Compound	Space group	System	Theory	Remark	Result	measured
ordered SnS0.5Se0.5	P4/mmm, No. 123	uniaxial [100] strain of -1.6%	PBEsol	-	lowest ω_opt(Γ) (< 0 if imaginary) -60.31 cm^-1	-
CuPt-ordered GaAs0.5Sb0.5	R3m, No. 160	constrained to the Al2AsSb lattice	PBEsol	doubtful	DOS near EF (about ±0.2 eV) 0.027 states/eV per atom	-
Ta2CN	P-6m2	+1.2% uniaxial strain along [0001]	PBE	-	DOS near EF (about ±0.2 eV) 0.535 states/eV per atom; mean Fermi speed 3.800 10⁵ m/s; strain-induced change in total energy 3.705 meV atom⁻¹; uniaxial stress (+ tensile, − compressive) 8.747 GPa	-
Hf3 N8 Sn3	R3, No. 146	-	PBEsol	-	V/N 15.1 A^3/atom	-
Cl6 Cs2 Ti1	Fm-3m, No. 225	-	r2SCAN	-	unit cell dimension a 10.31 Å; mass density 3.186 g/cm^3; ⟨dNN⟩ 2.644 Å; smallest first-neighbour distance of cesium 3.654 Å; largest Cs–ligand distance in the first coordination shell 3.654 Å	a = 10.22 Å (K2PtCl6 type), density = 3.28 g/cm³ (298 K)
ordered MgSn0.5Ge0.5O3	R3, No. 146	strained +2.25% in shear between [0001] and [11-20]	PBE	-	⟨dNN⟩ 1.974 Å; smallest first-neighbour distance of oxygen 1.893 Å; largest O–ligand distance in the first coordination shell 2.302 Å	-
half-Heusler NbCoSb	-	-	PET-OMAD-S (machine-learned potential)	without LO-TO splitting	highest-frequency Γ mode without LO–TO splitting 223 cm^-1	-
Ba2 O6 Pb1 Sn1	P4/mmm, No. 123	external pressure of 10 GPa	PBE+D3	-	V/N 14.4 A^3/atom	-
BeGeP2	I-42d	+1.5% uniaxial strain along [001]	PBEsol	without LO-TO splitting	highest-frequency Γ mode without LO–TO splitting 610 cm^-1	-
Al1 N3 Sc2	I-4m2, No. 119	-	PBEsol	doubtful	harmonic mean of the directional hole effective masses 4.218 m_0	-
Ce1 Fe1 P2 Ru1	I-4m2, No. 119	-	PET-OMat-S (machine-learned potential)	without LO-TO splitting	highest-frequency Γ mode without LO–TO splitting 383 cm^-1	-
Hg2 Pd1 Zn1	Pmm2, No. 25	(001) in-plane biaxial strain of -1.5%	PBEsol	-	DOS near EF (about ±0.2 eV) 0.348 states/eV per atom; average of the two in-plane principal stresses (tension taken as positive) -1.931 GPa	-